Compound	Space group	System	Theory	Density of states within about 0.2 eV of the Fermi level [states/eV per atom]
MgScPt4Ga2	#38	-	r²SCAN	0.323
La4Au3Zn	Pmm2	-	LDA	0.904
Zn3CuS4	P-43m	+3% uniaxial strain along [111]	LDA	0.585
LaZnAl2Si	I4mm	-	optB86b-vdW	0.497